First-principles data

We ran r²SCAN+rVV10 with HSE06 band edges on the cubic CsH (110)/tetragonal CuInS2 (110) heterointerface and found that its valence offset (film less substrate) is 0.205 eV and its conduction offset (film less substrate) is 2.24 eV. When P6222 CrSi2(10-10) on Immm Na2PtO2(001) is calculated with r²SCAN+rVV10, the shortest distance across is 1.83 Å.